We ran rev-vdW-DF2 on a single substitutional Ta impurity in the surface plane of W(110) and found that its height of Ta above the clean surface's top atoms is 0.11 Å, its displacement of Ta from the lattice site is 0.11 Å, its distance from Ta to the nearest W is 2.78 Å, its Bader charge of Ta is 0.54 e and its largest displacement of a host atom is 0.03 Å.

We ran r2SCAN+rVV10 on (cyclopentadienyl)tris(dimethylamido)zirconium adsorbed on amorphous HfO2 with 6.7 OH per nm² (1.19 nm² cell) (remark: includes a rearrangement of the surface; one patch of a glass that a learned potential made) and found that its shortest distance from the molecule's Zr to the surface's O is 2.15 Å, its shortest distance from the molecule's N to the surface's Hf is 2.33 Å, its elongation of the molecule's most stretched Zr-N bond on adsorption is 14 % and its net Bader charge of the adsorbed molecule is 0.02 e.

When *Al(CH3)2 + *RuCl4 → *Al(CH3)2Cl + *RuCl3 on Al-terminated RuAl(100) is calculated with RPBE//rev-vdW-DF2 (remark: this method puts whole depositions too far uphill; a bond is so stretched that an adsorbate may be little more than its pieces), the reaction energy (each species adsorbed separately) is -0.85 eV.

We ran ωB97M-V//ωB97X-D3(BJ) on gaseous BH2Br (name: bromoborane) and found that its vertical ionization energy is 10.78 eV and its adiabatic ionization energy is 10.69 eV.

We ran ωB97M-V//ωB97X-D3(BJ) on gaseous SbHBr2 (name: dibromohydridoantimony) and found that its Br 4p share of the orbital emptied by vertical ionization is 50 %, its Sb 5p share of the orbital emptied by vertical ionization is 27 %, its Sb 5s share of the orbital emptied by vertical ionization is 12 %, its H 1s share of the orbital emptied by vertical ionization is 9 % and its root-mean-square radius of the orbital emptied by vertical ionization is 2.2 Å.

We ran PBE0-D3(BJ) on the gas-phase reaction MoCl5(NEt2) → MoCl5 + NEt2 (remark: not checked against measurements) and found that its bond dissociation enthalpy at 298 K is 125.3 kJ/mol and its reaction entropy at 298 K and 1 bar is 197 J/(mol K).

We ran r2SCAN-D4//ωB97X-D3(BJ) on the electron-attachment-induced cleavage of vapor-phase BCl2(NCO) into neutral BCl(NCO) and the atomic chlorine anion (remark: not checked against measurements) and found that its thermochemical threshold energy at 0 K is 1.36 eV.

We ran LAK + Landauer transport on Zn at the Σ3 (111)[1-10] symmetric tilt grain boundary in bcc Mo (substituting for Mo, 2.91 solute atoms per nm²) (remark: the same calculation in r2SCAN missed its lab check on pure metals' clean boundaries; may not be converged) and found that its specific resistance added to the clean boundary's is 0.101 fΩ m², its specific resistance is 0.908 fΩ m², its mean electron reflection probability is 51.4 % and its Landauer conductance per area is 0.5657 ×10¹⁵ S/m².

We ran transition-state theory on HSE06-D3(BJ)//r2SCAN+rVV10 on the reaction N-HfCl3* + NH3 → N-HfCl2(NH2)* + HCl (co-reactant's ligand exchange; following N-H* + HfCl4 → N-HfCl3* + HCl; the grafted Hf is bonded to one N and three NH2 of the surface) on β-Si3N4(0001), surface coverage 6.0 NH2 nm⁻² and 6.0 NH nm⁻² (1.50 nm² surface cell) (remark: r2SCAN+rVV10 missed its lab check on barriers; the products lie above the transition state) and found that its log10 of the rate constant of crossing the barrier in s⁻¹ (from the adsorbed state, 300 °C) is -1.6 and its log10 of the rate constant of crossing the barrier in s⁻¹ (from the adsorbed state, 400 °C) is 0.3.

We ran DFT-PBEsol on randomly distributed Pt_Si substitutional defects in diplatinum silicide (space group I4/mmm) (6.1 defects per 100 lattice sites, i.e. 18% of the Si sublattice) (remark: even the perfect host changes shape in PBEsol, so it may not keep this structure; a cell changed shape, which a film might not allow) and found that its density of states at the Fermi level is 0.38 states/(eV atom).

When gaseous NI3 (name: nitrogen triiodide) is calculated with B2GP-PLYP-D3(BJ)//ωB97X-D3(BJ) (remark: not checked against measurements), the adiabatic ionization energy is 8.21 eV, the vertical electron affinity is 2.09 eV, the adiabatic electron affinity is 2.65 eV and the anion vertical detachment energy is 2.63 eV.

We ran PBE0-D3(BJ)//ωB97X-D3(BJ) on the gas-phase dissociative electron attachment e⁻ + ZnMe(OH) → Zn(OH) + CH3⁻ (remark: not checked against measurements) and found that its thermochemical threshold energy at 0 K is 3.21 eV.

We ran DFT (r2SCAN) on a Va_Zr center in ZrAl (space group Cmcm) (remark: this method missed its lab check on diffusion in compounds; its lowest form is Al vacancy plus Al on Zr's site; uses lower magnetic states in which it wasn't relaxed) and found that its migration barrier (along c) is 1.70 eV, its activation energy of diffusion, formation plus migration (along c, stoichiometric crystal at 300 °C) is 4.65 eV and its migration barrier counted from the lowest metastable state on its path (along c) is 1.59 eV.

When Cl solutes at the asymmetric Σ75 52.2° (3 -4 0)/(2 -11 10) interface in fcc Ir (lowest-energy structure located, 3.61 solutes per nm²) is calculated with DFT-PBEsol (remark: not checked against measurements; the solute changed the boundary's structure; a lower structure may exist), the segregation energy from its most stable site in bulk Ir (negative if bound) (mean per solute atom) is -3.48 eV.

When an N atom (bonded to N and 2 Ti of the surface) of reacted NF3 (split into N (on N and Ti) and 3 × F (on Ti)) on clean TiN(100) surface (adsorption density 0.86 nm⁻²) is calculated with r2SCAN on r2SCAN+rVV10 geometries (remark: other products may be lower), the Bader charge of N (ground state) is -0.73 e, the Bader charge of N (with the core hole, counting its charge) is -0.80 e and the adsorbate's gain of Bader electrons with the core hole (which overstates the charge transfer) is 1.08.

We ran RPBE on Ta at the Σ7 (21-30)[0001] symmetric tilt grain boundary in hcp Ru (GB solute coverage = 1.64 atoms nm⁻²) (remark: the same calculation in r2SCAN missed its lab check) and found that its segregation energy from its most stable site in bulk Ru (negative if bound) (most stable site) is -0.97 eV.

When Zr(NEtMe)4 adsorbed on bare Pt(111) (adsorbed as the whole molecule, 0.60 per square nanometre) is calculated with r2SCAN+rVV10 (remark: this method missed its lab check), the adsorption energy (negative if bound) is -4.35 eV.

We ran scalar-relativistic r2SCAN on an isolated neutral N–Cl atom pair (best candidate found for the electronic ground state) and found that its highest occupied orbital energy (1.4 Å apart) is -6.14 eV.

We ran DFT (r2SCAN) on an O atom (bonded to 3 In; 3.56 Å from the defect) at an O vacancy (charge +2; the missing O was bonded to 3 In; nearest metals In at 2.2 Å, In at 2.6 Å, In at 2.7 Å, In at 3.4 Å and In at 3.7 Å) in amorphous In2O3 (remark: not checked against measurements; a learned potential made the glass; includes a lasting rearrangement of the glass; without the cell's charged background, about 0.2 eV higher per unit of positive charge; with the core hole its sign may differ) and found that its initial-state O 1s binding-energy shift (relative to its element's mean in the defect-free film) is -0.16 eV and its initial-state O 1s binding-energy shift (relative to the same atom without the defect) is 0.12 eV.

When Hf0.5Zr0.5O2 (polar orthorhombic Pca2₁) doped with In on 12.5% of the cation sublattice and charge-balanced by vacancies on 3.12% of O sites (zero stress, single Hf14Zr14In4O62 SQS, homogeneous polarization switching via Pbcm, O ions crossing the cation planes) is calculated with r2SCAN+rVV10, the mean travel of the anions relative to the cations is 0.770 Å and the effective charge of an anion over its travel is -2.01 e.

When a Zn atom (bonded to 4 O; 2.61 Å from the defect) at interstitial H (charge -1; as a hydroxyl; nearest metals Zn at 2.4 Å, Zn at 2.6 Å, Ga at 2.7 Å, In at 2.8 Å and In at 2.8 Å) in amorphous In-Ga-Zn-O (In:Ga:Zn = 4:2:3) is calculated with LAK on r2SCAN geometries (remark: such values missed their lab check; a learned potential made the glass; metals trap two of the electrons, and in HSE06 such forms are almost never as stable as charge +1), the quadrupole coupling C_Q of ⁶⁷Zn is 21.9 MHz.

We ran a collision-limit estimate on CCSD(T)//PBE0-D3(BJ) on the gas-phase reaction MoOCl3 → MoCl3 + O (remark: not checked against measurements) and found that its log10 of an upper bound on the high-pressure rate constant in s⁻¹ (200 °C) is -47.9, its log10 of an upper bound on the high-pressure rate constant in s⁻¹ (300 °C) is -36.6 and its log10 of an upper bound on the high-pressure rate constant in s⁻¹ (400 °C) is -28.7.

When Pd_4 cluster on 1L-WSe2 (lowest-energy structure found, unreacted with the surface) is calculated with HSE06+D3(BJ)//r2SCAN+rVV10 (remark: the same calculation in r2SCAN+rVV10 missed its lab check), the binding energy per atom against isolated adatoms (positive if bound) is 0.17 eV, the binding energy per atom against free atoms (positive if bound) is 2.21 eV and the energy to split into adsorbed clusters of 2 and 2 atoms is 0.53 eV.

When Sn-alloyed polar Pca2₁ Hf0.5Zr0.5O2 with Sn on 6.25% of cation sites (relaxed lattice parameters and positions (zero stress), one Hf15Zr15Sn2O64 SQS, no configurational averaging) is calculated with r2SCAN+rVV10, the mean Born effective charge of Sn is 4.58 e, the mean Born effective charge of Hf is 5.23 e, the mean Born effective charge of Zr is 5.32 e and the mean Born effective charge of O is -2.62 e.